compound & space group & case & method & average volume per atom [Å³ per atom] \\
\hline
HfTiO4 & P-421m & -0.8% biaxial strain in the (110) plane & PET-OMat-S+D3(BJ) (machine-learned potential) & 11.4 \\